Task: estimate the transition-state theory on r2SCAN+rVV10 result for the reaction [C4H12NSi]* + Ru(C6H6)(chd) → [C4H12NSi]Ru(C6H6)* + chd (Ru(C6H6)(chd) = (benzene)(1,3-cyclohexadiene)ruthenium) at a full inhibitor layer of bis(dimethylamino)dimethylsilane (bound by SiMe2(NMe2)2 + H* → SiC4H12N* + C2H7N; 2.1 per nm²), less one molecule per cell, on amorphous SiO2 with 4.1 OH per nm² (1.45 nm² cell, gas at 10 Pa) (remark: not checked against measurements; a spectator ligand has slipped on or left its metal; an unconfirmed saddle; one patch of a glass that a learned potential made; the reference layer relaxed to a lower form; the slab has a lower form; with estimated vibrations).
Answer: log10 of the net rate per site in s⁻¹ at 150 °C, ignoring competing reactions -24.0, log10 of the net rate per site in s⁻¹ at 250 °C, ignoring competing reactions -19.7 and log10 of the net rate per site in s⁻¹ at 350 °C, ignoring competing reactions -16.8